{"formula": "clean W(110)", "case": "reaction Hf(NMe2)4 → Hf(NMe2)3* + NMe2* (Hf(NMe2)4 = tetrakis(dimethylamido)hafnium) at a full inhibitor layer of chlorotrimethylsilane (bound by SiMe3Cl → SiC3H9* + Cl*; 2.0 per nm²), 1.48 nm² slab cell, gas phase at 10 Pa", "xc": "transition-state theory on optB88-vdW//r2SCAN+rVV10", "remark": "not checked against measurements; from a constrained structure, not a true saddle; the inhibitors move aside, over an unknown barrier; the top may be a constrained point on the way into the layer; with estimated vibrations", "log10 of the rate constant of the reaction from the adsorbed state in s⁻¹ (250 °C)": -1.3}
{"formula": "non-crystalline HfO2 with 6.7 surface OH groups per square nanometer", "case": "reaction O-[C3H9Si]* + LaCp3 → O-La(C5H5)2* + [C3H9Si]C5H5 (LaCp3 = tris(cyclopentadienyl)lanthanum) at a full inhibitor layer of (dimethylamino)trimethylsilane (bound by SiMe3(NMe2) + H* → SiC3H9* + C2H7N; 2.5 per nm²), less one molecule per cell,, 1.19 nm² supercell", "xc": "optB88-vdW//r2SCAN+rVV10", "remark": "not checked against measurements; one patch of a glass that a learned potential made", "reaction energy (from the separated reactants to the adsorbed products) [eV]": -0.69, "reaction energy (from the separated reactants to the separated products) [eV]": 0.01}
{"formula": "non-crystalline Ta2O5 with 4.7 surface OH groups per square nanometer", "case": "reaction O-H* + Ru(cymene)(chd) → O-Ru(cymene)(chd·H)* (Ru(cymene)(chd) = (1,3-cyclohexadiene)(p-cymene)ruthenium), 1.27 nm² supercell", "xc": "ωB97M-V//r2SCAN+rVV10", "remark": "not checked against measurements; one patch of a glass that a learned potential made; other bonds change too; the slab has a lower form", "reaction energy (from the separated reactants to the adsorbed products) [eV]": -1.20}
{"formula": "amorphous MoO3 with 4.1 OH/nm² (model of the native oxide on Mo)", "case": "bis(ethylcyclopentadienyl)ruthenium adsorbed on a full inhibitor layer of butylphosphonic acid (bound by BuPO3H2 + OH* → PC4H10O3* + H2O; 3.4 per nm²), 1.46 nm² slab cell, gas phase at 10 Pa", "xc": "transition-state theory on rev-vdW-DF2//r2SCAN+rVV10", "remark": "not checked against measurements; one patch of a glass that a learned potential made; with estimated vibrations", "log10 of the equilibrium fractional coverage by the intact molecule, ignoring reactions (250 °C)": -9.4}